Computed values

At the rev-vdW-DF2//r2SCAN+rVV10 level, the etch step (*NH)(*O)2SiF + HF(g) + NH3(g) → (*NH)(*O)SiF2 + *OH + NH3(g) (HF breaking the Si-O back bond, with NH3 as the proton's relay; NH in place of one of the site's O neighbours) on SiO2(101) surface in the α-cristobalite phase with a silanol number of 4.9 OH/nm² (single silanols) (1.63 nm² slab model) (remark: not checked against measurements; a lower adsorbed state, with the proton already passed, may exist) shows a total adsorption energy of the two co-adsorbed reactants (negative for exothermic adsorption) of -1.46 eV.